Simulation summary

Calculations on a Ga atom (bonded to 4 O at 1.81 to 1.89 Å) in a-InGaZnO$_{4}$ cooled at a rate of 270 × 10¹² K/s (defect-free, quenched sample 5) with r2SCAN with semicore states (remark: such values missed their lab check; a learned potential made the glass) yield a quadrupole coupling C_Q of ⁷¹Ga of -22.2 MHz.